PBEsol predicts that the (11-20) face of GaAlP2 [R3m] (7.7 Å film) has a specific surface energy of 0.92 J/m².
PBE gives the (10-11) face of trigonal Te [P3_121] (14.8 Å film) a specific surface energy of 0.46 J/m².
HSE06@PBE predicts that the (110) face of zinc-blende SiGe (11.8 Å film, hydrogen-capped) has a CBM depth below vacuum of 3.22 eV.
PBE gives Al substituting for Zn (site 4 of 6) in Zn6S5Se [P3m1] (1 in 18) an energy of substitution of 0.95 eV.
HSE06 gives the (11-20) face of AlB3N4 [P3m1] (4.1 Å film) an IP of 6.06 eV.
PBEsol gives the (110) face of TiCrN2 [P4/mmm] (8.3 Å film) a mean nearest-neighbor separation of 2.012 Å, a slab thickness between the outermost nuclei of 6.320 Å and a closest atom–atom distance of 1.936 Å.
PBE predicts that ScAu3 [P6_3/mmc] has a near-Fermi-level density of states (DOS, window half-width ≈ 0.2 eV) of 0.521 states/eV per atom.
PBEsol gives the (11-20) face of CdZnS2 [P3m1] (5.9 Å film) a mean nearest-neighbor separation of 2.346 Å, a slab thickness between the outermost nuclei of 4.519 Å and a closest atom–atom distance of 2.242 Å.
r2SCAN gives the (110) face of Ca2Ti2MnO8 [C2/m] (10.4 Å film) a magnetic moment per atom of 0.23 μB/atom.
r²SCAN+D4 gives Cs6TeSF2 [Fm-3m] a direction-averaged hole mass m_h (harmonic mean) of 1.099 m₀, a modulus of rigidity (Hill average) of 10.56 GPa, an aggregate Young's modulus Y (VRH) of 26.90 GPa and a highest phonon frequency at q = 0 for the cell used in the calculation of 225.8 1/cm.
PBE gives the (010) face of BaNCSCl [P2_1/m] (7.0 Å film) a CBM depth below vacuum of 1.74 eV.
rVV10 predicts that MgSnGe4O6 [Pmm2] has an effective mass of electrons of 0.46 m₀.